DFT results

## Zr2CoSi2 (space group C2/m), uniaxial strain ε = +1.6% along [010]
PET-MAD-S 1.6 (machine-learned potential) results
energy relative to the unstrained structure: 1.887 meV/atom
σ_uniaxial (tensile > 0): 2.402 GPa

## Mo2Cr3Fe (space group R-3m)
DFT-r2SCAN results
near-Fermi-level density of states (DOS, window half-width ≈ 0.2 eV): 1.352 states/eV per atom

## ScAlN2 (space group Amm2)
DFT-PBEsol results
volume: 10 Å3/atom

## Ga3AsBi2 (space group Cmc21)
DFT-PBEsol results
E_f: 0.0 eV/atom

## CZTSe (Cu2ZnSnSe4) (space group I-42m), +1% isotropic strain within the (110) plane
DFT-r2SCAN results
ε_⊥ (normal to the (110) plane): -0.777 %

## NiWSe4 (space group P2/c)
BEEF-vdW results
near-Fermi-level density of states (DOS, window half-width ≈ 0.4 eV): 0.697 states/eV per atom

## CaPt2BP (space group I4mm)
DFT-r2SCAN results
near-Fermi-level density of states (DOS, window half-width ≈ 0.2 eV): 0.399 states/eV per atom
polarization-averaged intraband plasma energy: 3.059 eV
Drude ħω_p (ab-plane component): 2.350 eV
c-axis unscreened plasma energy: 4.127 eV
direction-averaged ρλ: 23.70 10⁻¹⁶ Ω m²
resistivity–mean free path product in the basal plane: 35.89 10⁻¹⁶ Ω m²

## ScRh2NiB (space group P4/mmm), +3% isotropic strain within the (110) plane
DFT-r2SCAN results
near-Fermi-level density of states (DOS, window half-width ≈ 0.2 eV): 0.062 states/eV per atom
energy relative to the unstrained structure: 24.06 meV/atom
half-trace of the in-plane stress tensor (compression negative): 9.568 GPa

## YCu3P (space group P4mm)
rSCAN results
volume: 15 Å3/atom

## FePb (space group Cmmm)
AM05 results
total magnetic moment per atom: 1.2 Bohr magnetons per atom

## NaInSnF6 (space group P312)
DFT-PBEsol results
softest optical mode frequency at q = 0 (negative if unstable): 51.16 cm-1

## TaZn3 (space group P4/mmm)
DFT-r2SCAN results
volume: 15 Å3/atom